With r2SCAN meta-GGA, we obtain for a (001)-oriented Mg₆MnO₈ surface in Cmcm a surface energy of 1.2 J m-2. With HSE06 hybrid DFT, we obtain for Sr₄SnSi in R3̄m a theoretical min. direct gap of 0.74 eV, a theoretical Eg (with SOC) of 0.72 eV, a crystal density of 3.45 g/cm^3 and an energy relative to competing phases of 23 meV atom⁻¹. Calculations on CuGeSiP₃ in Cc with r2SCAN meta-GGA yield an E_f of -0.2 eV per atom. With r2SCAN meta-GGA, we obtain for Hf₃NbSi₆As₂ in C2/m a V/N of 17 Å³ per atom. Calculations on IrOsSbTeSeS in P2₁ with HSE06 hybrid DFT yield a theoretical Eg of 0.8 eV. Calculations on Mg₃Si₂ in P4/mbm with r2SCAN meta-GGA yield a net magnetic moment μ of 0.0 Bohr magnetons per atom. Calculations on a (100)-oriented Ca₃SnTe₄ surface in Pm3̄m with r2SCAN+rVV10 yield a surface energy of 0.4 J m-2. Calculations on Ca₂AgGaTe₄ in I4̄2m with r2SCAN+rVV10 yield an E_f of -0.9 eV per atom. Calculations on LiAl₃ON₃H in C2/m with HSE06 hybrid DFT yield a theoretical Eg of 5.3 eV. Calculations on Li2Sc2W3TeO16 in P2 with r2SCAN meta-GGA yield an electronic part of the relative permittivity at the r²SCAN level of 4.32. Calculations on MoRu₂ in P6₃/mmc with r2SCAN meta-GGA yield a V/N of 14 Å³ per atom. With r2SCAN meta-GGA, we obtain for a (113)-oriented BeRe₃N₆ surface in Cmc2₁ a surface energy of 1.4 J m-2.